tetragonal (P42/nmc) HfO2 with Er on 18.8% of the cation sites and compensating vacancies on 4.69% of the O sites, stress-free, one quasi-random Hf26Er6O61 cell by r²SCAN (remark: not checked against measurements; the tetragonal cell is distorted, and is tetragonal only on average; nearer to cubic than to tetragonal) → shortest edge of the pseudocubic cell 5.116 Å, middle edge of the pseudocubic cell 5.123 Å, longest edge of the pseudocubic cell 5.151 Å
monoclinic (P21/c) Hf0.5Zr0.5O2 with Si on 3.12% of the cation sites and uncompensated vacancies on 3.12% of the O sites, stress-free, one quasi-random Zr16Hf15SiO62 cell by PBEsol (remark: not checked against measurements) → shortest edge of the pseudocubic cell 5.116 Å, middle edge of the pseudocubic cell 5.190 Å, longest edge of the pseudocubic cell 5.273 Å
monoclinic (P21/c) ZrO2 with Sr on 6.25% of the cation sites and compensating vacancies on 3.12% of the O sites, with the dopants filling adjacent cation planes in turn, normal to the polar phase's c axis, stress-free, Zr30Sr2O62 cell by r²SCAN (remark: not checked against measurements) → shortest edge of the pseudocubic cell 5.197 Å, middle edge of the pseudocubic cell 5.236 Å, longest edge of the pseudocubic cell 5.339 Å
antipolar orthorhombic (Pbca) HfO2 with Ti on 6.25% of the cation sites, clamped to the polar phase's (001) plane at -1% biaxial strain, in its own lowest orientation, one quasi-random Hf30Ti2O64 cell by r2SCAN+rVV10 (remark: not checked against measurements) → shortest edge of the pseudocubic cell 4.949 Å, middle edge of the pseudocubic cell 5.053 Å, longest edge of the pseudocubic cell 5.170 Å
Y-doped polar orthorhombic Hf₀.₅Zr₀.₅O₂ (Pca2₁) with Y on 6.25% of cation sites and charge-compensating vacancies on 1.56% of O sites, in-plane lattice fixed to the polar phase's (111) plane at -2% biaxial strain, most stable orientation of this phase, one Hf₁₅Zr₁₅Y₂O₆₃ special quasirandom structure by LDA (remark: not checked against measurements) → shortest edge of the pseudocubic cell 4.989 Å, middle edge of the pseudocubic cell 5.015 Å, longest edge of the pseudocubic cell 5.157 Å
yttrium and tantalum co-doped ZrO₂, monoclinic P21/c polymorph, 6.25% and 6.25% of cation sites respectively, in-plane lattice fixed to the polar phase's (001) plane at 0% biaxial strain, most stable orientation of this phase, one Zr₂₈Y₂Ta₂O₆₄ special quasirandom structure by LDA (remark: not checked against measurements) → shortest edge of the pseudocubic cell 5.024 Å, middle edge of the pseudocubic cell 5.216 Å, longest edge of the pseudocubic cell 5.237 Å
P42/nmc-phase ZrO₂ with 6.25% Ge cation substitution and uncompensated vacancies on 3.12% of the O sites, relaxed lattice parameters and positions (zero stress), one Zr₃₀Ge₂O₆₂ SQS, no configurational averaging by LDA (remark: not checked against measurements) → shortest edge of the pseudocubic cell 5.034 Å, middle edge of the pseudocubic cell 5.035 Å, longest edge of the pseudocubic cell 5.104 Å
In:HfO₂ in the antipolar Pbca phase, 12.5 cation% In, with compensating V_O on 3.12% of O sites, relaxed lattice parameters and positions (zero stress), one Hf₂₈In₄O₆₂ SQS, no configurational averaging by r²SCAN (remark: not checked against measurements) → shortest edge of the pseudocubic cell 5.047 Å, middle edge of the pseudocubic cell 5.063 Å, longest edge of the pseudocubic cell 5.240 Å
ZrO₂ in the monoclinic P21/c phase, -1% biaxial strain relative to the polar phase's (001) plane, lowest-energy orientation for this phase by LDA (remark: not checked against measurements) → shortest edge of the pseudocubic cell 4.966 Å, middle edge of the pseudocubic cell 5.161 Å, longest edge of the pseudocubic cell 5.276 Å
antipolar orthorhombic Hf₀.₅Zr₀.₅O₂ (Pbca) with 6.25% of the cations replaced by Gd and 3.12% of the anions by F, relaxed lattice parameters and positions (zero stress), one Hf₁₅Zr₁₅Gd₂O₆₂F₂ SQS, no configurational averaging by LDA (remark: not checked against measurements) → shortest edge of the pseudocubic cell 4.990 Å, middle edge of the pseudocubic cell 5.045 Å, longest edge of the pseudocubic cell 5.213 Å
non-polar orthorhombic (Pbcn) Hf0.5Zr0.5O2 with Te on 3.12% of the cation sites, stress-free, one quasi-random Zr16Hf15TeO64 cell by r2SCAN+rVV10 (remark: not checked against measurements) → shortest edge of the pseudocubic cell 4.972 Å, middle edge of the pseudocubic cell 5.206 Å, longest edge of the pseudocubic cell 5.675 Å
polar o-HfO₂ with 6.25% of the cations replaced by Si, in-plane lattice fixed to the polar phase's (111) plane at -2% biaxial strain, most stable orientation of this phase, one Hf₃₀Si₂O₆₄ special quasirandom structure by r2SCAN+rVV10 (remark: not checked against measurements) → shortest edge of the pseudocubic cell 4.954 Å, middle edge of the pseudocubic cell 4.981 Å, longest edge of the pseudocubic cell 5.245 Å
tetragonal polymorph (P42/nmc) of ZrO₂ alloyed with silicon on 12.5% of the metal sites with the solute atoms clustered next to one another, Zr₂₈Si₄O₆₄ supercell, cell shape and volume relaxed to zero stress by LDA (remark: not checked against measurements; the tetragonal cell is distorted, and is tetragonal only on average) → shortest edge of the pseudocubic cell 4.998 Å, middle edge of the pseudocubic cell 5.015 Å, longest edge of the pseudocubic cell 5.096 Å
Ga-doped tetragonal (P42/nmc) ZrO₂ with Ga on 6.25% of cation sites and compensating vacancies on 1.56% of O sites, in-plane lattice fixed to the polar phase's (001) plane at -1% biaxial strain, most stable orientation of this phase, one Zr₃₀Ga₂O₆₃ special quasirandom structure by r2SCAN+rVV10 (remark: not checked against measurements) → shortest edge of the pseudocubic cell 5.000 Å, middle edge of the pseudocubic cell 5.089 Å, longest edge of the pseudocubic cell 5.208 Å
monoclinic (P21/c) HfO2 with Lu on 3.12% of the cation sites and Nb on 3.12% of the cation sites, stress-free, one quasi-random Hf30LuNbO64 cell by r²SCAN (remark: not checked against measurements) → shortest edge of the pseudocubic cell 5.115 Å, middle edge of the pseudocubic cell 5.184 Å, longest edge of the pseudocubic cell 5.296 Å
Ge-doped t-Hf₀.₅Zr₀.₅O₂ (P42/nmc, 25% Ge on cation sites), relaxed lattice parameters and positions (zero stress), one Hf₁₂Zr₁₂Ge₈O₆₄ SQS, no configurational averaging by r²SCAN (remark: not checked against measurements; the tetragonal cell is distorted, and is tetragonal only on average) → shortest edge of the pseudocubic cell 4.971 Å, middle edge of the pseudocubic cell 5.026 Å, longest edge of the pseudocubic cell 5.303 Å
Bi-doped monoclinic HfO₂ (P21/c) with Bi on 6.25% of cation sites and charge-compensating vacancies on 1.56% of O sites, relaxed lattice parameters and positions (zero stress), one Hf₃₀Bi₂O₆₃ SQS, no configurational averaging by PBEsol (remark: not checked against measurements) → shortest edge of the pseudocubic cell 5.113 Å, middle edge of the pseudocubic cell 5.213 Å, longest edge of the pseudocubic cell 5.287 Å
tetragonal (P42/nmc) Hf0.5Zr0.5O2 with Al on 12.5% of the cation sites, Ti on 6.25% of the cation sites and compensating vacancies on 3.12% of the O sites, stress-free, one quasi-random Hf13Zr13Al4Ti2O62 cell by LDA (remark: not checked against measurements) → shortest edge of the pseudocubic cell 4.979 Å, middle edge of the pseudocubic cell 4.993 Å, longest edge of the pseudocubic cell 5.114 Å
antipolar orthorhombic (Pbca) Hf0.5Zr0.5O2 with Nd on 12.5% of the cation sites and compensating vacancies on 3.12% of the O sites, stress-free, one quasi-random Hf14Zr14Nd4O62 cell by LDA (remark: not checked against measurements) → shortest edge of the pseudocubic cell 5.057 Å, middle edge of the pseudocubic cell 5.103 Å, longest edge of the pseudocubic cell 5.195 Å
Ca-doped tetragonal (P42/nmc) Hf₀.₅Zr₀.₅O₂ with Ca on 3.12% of cation sites and compensating vacancies on 1.56% of O sites, in-plane lattice fixed to the polar phase's (111) plane at +2% biaxial strain, most stable orientation of this phase, one Zr₁₆Hf₁₅CaO₆₃ special quasirandom structure by r²SCAN (remark: not checked against measurements; the tetragonal cell is distorted, and is tetragonal only on average) → shortest edge of the pseudocubic cell 5.110 Å, middle edge of the pseudocubic cell 5.111 Å, longest edge of the pseudocubic cell 5.246 Å
Ba-doped monoclinic ZrO₂ (P21/c) with Ba on 3.12% of cation sites and charge-compensating vacancies on 1.56% of O sites, in-plane lattice fixed to the polar phase's (111) plane at +1% biaxial strain, most stable orientation of this phase, one Zr₃₁BaO₆₃ special quasirandom structure by PBEsol (remark: not checked against measurements) → shortest edge of the pseudocubic cell 4.950 Å, middle edge of the pseudocubic cell 5.116 Å, longest edge of the pseudocubic cell 5.321 Å
Pb:Hf₀.₅Zr₀.₅O₂ in the antipolar Pbca phase, 9.38 cation% Pb, with compensating V_O on 4.69% of O sites, relaxed lattice parameters and positions (zero stress), one Zr₁₅Hf₁₄Pb₃O₆₁ SQS, no configurational averaging by r2SCAN+rVV10 (remark: not checked against measurements) → shortest edge of the pseudocubic cell 4.995 Å, middle edge of the pseudocubic cell 5.137 Å, longest edge of the pseudocubic cell 5.282 Å
antipolar orthorhombic (Pbca) ZrO2 with Ce on 12.5% of the cation sites, with the dopants filling adjacent cation planes in turn, normal to the polar phase's c axis, Zr₂₈Ce₄O₆₄ supercell, cell shape and volume relaxed to zero stress by r2SCAN+rVV10 → shortest edge of the pseudocubic cell 5.091 Å, middle edge of the pseudocubic cell 5.135 Å, longest edge of the pseudocubic cell 5.293 Å
Sb:Hf₀.₅Zr₀.₅O₂ in the antipolar Pbca phase, 6.25 cation% Sb, with compensating V_O on 1.56% of O sites, relaxed lattice parameters and positions (zero stress), one Hf₁₅Zr₁₅Sb₂O₆₃ SQS, no configurational averaging by LDA (remark: not checked against measurements) → shortest edge of the pseudocubic cell 4.977 Å, middle edge of the pseudocubic cell 5.040 Å, longest edge of the pseudocubic cell 5.213 Å
Sn-doped monoclinic HfO₂ (P21/c) with 6.25% of cation sites substituted, relaxed lattice parameters and positions (zero stress), one Hf₃₀Sn₂O₆₄ SQS, no configurational averaging by PBEsol (remark: not checked against measurements) → shortest edge of the pseudocubic cell 5.099 Å, middle edge of the pseudocubic cell 5.171 Å, longest edge of the pseudocubic cell 5.280 Å
Ge-doped t-Hf₀.₅Zr₀.₅O₂ (P42/nmc, 6.25% Ge on cation sites), in-plane lattice fixed to the polar phase's (001) plane at -3% biaxial strain, most stable orientation of this phase, one Hf₁₅Zr₁₅Ge₂O₆₄ special quasirandom structure by r2SCAN+rVV10 (remark: not checked against measurements; the tetragonal cell is distorted, and is tetragonal only on average) → shortest edge of the pseudocubic cell 4.867 Å, middle edge of the pseudocubic cell 5.119 Å, longest edge of the pseudocubic cell 5.282 Å
Fe-doped tetragonal (P42/nmc) ZrO₂ with Fe on 18.8% of cation sites and compensating vacancies on 4.69% of O sites, relaxed lattice parameters and positions (zero stress), one Zr₂₆Fe₆O₆₁ SQS, no configurational averaging by HSE06 (remark: not checked against measurements; the tetragonal cell is distorted, and is tetragonal only on average) → shortest edge of the pseudocubic cell 5.054 Å, middle edge of the pseudocubic cell 5.074 Å, longest edge of the pseudocubic cell 5.142 Å
O-deficient monoclinic HfO₂ (P21/c) with 1.56% of O sites vacant and uncompensated, Hf₃₂O₆₃ supercell, cell shape and volume relaxed to zero stress by HSE06 (remark: not checked against measurements) → shortest edge of the pseudocubic cell 5.126 Å, middle edge of the pseudocubic cell 5.174 Å, longest edge of the pseudocubic cell 5.297 Å
yttrium and niobium co-doped HfO₂, monoclinic P21/c polymorph, 6.25% and 6.25% of cation sites respectively, in-plane lattice fixed to the polar phase's (001) plane at 0% biaxial strain, most stable orientation of this phase, one Hf₂₈Y₂Nb₂O₆₄ special quasirandom structure by r2SCAN+rVV10 (remark: not checked against measurements) → shortest edge of the pseudocubic cell 5.030 Å, middle edge of the pseudocubic cell 5.240 Å, longest edge of the pseudocubic cell 5.249 Å
lanthanum and molybdenum co-doped HfO₂, monoclinic P21/c polymorph, 12.5% and 6.25% of cation sites respectively, relaxed lattice parameters and positions (zero stress), one Hf₂₆La₄Mo₂O₆₄ SQS, no configurational averaging by r²SCAN (remark: not checked against measurements; the monoclinic phase is strongly distorted) → shortest edge of the pseudocubic cell 5.146 Å, middle edge of the pseudocubic cell 5.209 Å, longest edge of the pseudocubic cell 5.497 Å
polar o-ZrO₂ with 6.25% of the cations replaced by Si, in-plane lattice fixed to the polar phase's (111) plane at -1% biaxial strain, most stable orientation of this phase, one Zr₃₀Si₂O₆₄ special quasirandom structure by LDA (remark: not checked against measurements) → shortest edge of the pseudocubic cell 4.969 Å, middle edge of the pseudocubic cell 4.982 Å, longest edge of the pseudocubic cell 5.228 Å
tetragonal (P42/nmc) ZrO2 with Sn on 18.8% of the cation sites, stress-free, one quasi-random Zr26Sn6O64 cell by r²SCAN (remark: not checked against measurements) → shortest edge of the pseudocubic cell 5.098 Å, middle edge of the pseudocubic cell 5.100 Å, longest edge of the pseudocubic cell 5.288 Å